Computed values

α-quartz SiO₂, pair made of a Ga dopant on a Si site and a N dopant on an O site (Ga_Si–N_O), charge -1, spin 1/2, about C1 symmetry, nucleus: O with 1 Si at 1.57 Å and 1 Ga at 1.81 Å, 2.96 Å from the atom with the most spin | r²SCAN on HSE06 geometries (remark: in a test radical the isotropic part was over 25% off the all-electron value) | isotropic hyperfine interaction with the oxygen-17 nucleus: -7.67 MHz | ¹⁷O anisotropic HFCC A_aniso (A∥ = A_iso + 2A_aniso): -2.83 MHz
Hf1 O2 [No. 29], hafnium–oxygen divacancy (Vac_Hf–Vac_O), charge -3, spin 1/2, on the O site with 3 Hf at a mean 2.10 Å, about C1 symmetry, nucleus: O with 4 Hf at 2.11 to 2.30 Å, 2.22 Å from the atom with the most spin | PBEsol on HSE06 geometries (remark: the electron may be partly the host's own) | isotropic hyperfine interaction with the oxygen-17 nucleus: -18.4 MHz | ¹⁷O anisotropic HFCC A_aniso (A∥ = A_iso + 2A_aniso): -4.98 MHz | nuclear quadrupole coupling constant of ¹⁷O: -1.18 MHz | spin density integrated over the atom's Voronoi cell: 0.080 electrons